DFT results

r²SCAN+rVV10 predicts that rhombohedral Li$_{8}$NpTe$_{6}$ (R-3, #148) has a hole mass (in the ab plane) of 3.3 m_e and a hole mass (along c) of 2.4 m_e.
r²SCAN+U predicts that rosiaite-type manganese antimonate has a hole mass (in the ab plane) of 12 m_e and a hole mass (along c) of 29 m_e.